Simulation summary

Q: What does r2SCAN+rVV10 give for the reaction Si-H* + Al(iBu)3 → Si-Al(iBu)2* + isobutane (ligand exchange on a hydrogen-ended surface) on Si(100)-(2×1), with one H on each dimer atom (1.18 nm² cell)?
A: The d(Al–Si) of the new bond in the product is 2.46 Å.